Simulation summary

PbLaFe$_{2}$O$_{6}$ (R32)
functional: SCAN
magnetic moment: 0.80 μB/atom

CoNiB (Ima2), +0.8% biaxial strain in the (001) plane
functional: PBEsol
magnetic moment: 0.12 μB/atom